DFT results

RbO (Cmce)
functional: mBEEF
onset of strong absorption (10 per μm): 3.502 eV
reflectance at 589 nm: 6.242 %
refractive index at 589 nm: 1.666
extinction coefficient at 589 nm: 0.000
refractive index at 193 nm: 1.806
extinction coefficient at 193 nm: 0.261

Bi2TaNbO8 (P-1), 2/2 superlattice
functional: mTASK
hole mass (harmonic mean over directions): 0.843 m_e

SrCaTi2O6 (P4/mmm), 1/1 superlattice
functional: r2SCAN
volume: 11.7 Å³/atom

Ti2MoRu4Ag (P4/mmm)
functional: MS-PBEl
volume: 14.8 Å³/atom

BaSrAu2Si2 (P-6m2), 4/4 superlattice
functional: r2SCAN
density: 7.247 g/cm³
mean distance to the nearest neighbour: 2.811 Å
lattice constant a: 4.309 Å
lattice constant c: 38.48 Å
mean distance from Sr to its 12 nearest neighbours: 3.383 Å
mean distance from Ba to its 12 nearest neighbours: 3.540 Å

ZrSnPt2S2Se6 (Pm), 1/1 superlattice
functional: r²SCAN+D3(BJ)
hole mass (harmonic mean over directions): 0.590 m_e

rock-salt PbS
functional: PBEsol
bulk modulus: 60 GPa
measured: bulk modulus 62.2 GPa (300 K)

Ag2CuNiIn4 (P-6m2), 2 + 2 superlattice
functional: HSE12
volume: 18.9 Å³/atom